Simulation summary

Calculations on an unsupported 6-cation-layer ZrO$_2$ (101) slab cleaved from the tetragonal P42/nmc phase (orientation indexed to a 3.6 × 3.6 × 5.2 Å cell, clean slab, 1 substitutional Sn at Zr sites in each 45 Å² lateral cell, dopants one cation layer below the surface) with r²SCAN+rVV10 (remark: not checked against measurements) yield a mean Sn ECoN of 5.4, an average Sn bond length of 2.057 Å, an average net Bader charge per Sn atom of 2.56 e and a change in bond vectors far from the dopant atoms (mean) of 0.01 Å.